Calculated properties

Calculations on Pb4Sn2SeSTe4 [C2] with PET-OMAD-S (machine-learned potential) (remark: doubtful: the cell and its end members may not have kept one structure) yield an energy of mixing from Pb2SnSeTe2 and Pb2SnSTe2 in the Imm2 structure of -0.134 meV/atom.